Q: What does vdW-DF-cx give for V_Mg[0] (10-fold site) in Ba2Mg17 in R-3m (supercell size: 38 atoms)?
A: The density of electronic states g(E) within roughly 0.4 eV on either side of the Fermi level is 0.532 states/eV per atom.